Simulation summary

Al1 As6 Ga4 In3 Sb2 in Pm by r²SCAN -> computed energy band gap 0.00 eV